Computed values

formula, case, functional, remark, "hydrogen binding energy (> 0 if bound) relative to the interstitial 7.0 Å within 4H-SiC, EF at the VBM of 4H-SiC [eV]"
near-interface H-decorated C_Si defect in the polar-face SiO₂/4H-SiC stack, "1.4 Å into the 4H-SiC from interface 2, the C face, (000-1), of 4H-SiC against SiO2", DFT-r2SCAN, one site in one model; includes a wider rearrangement of the stack; not checked against measurements, 1.31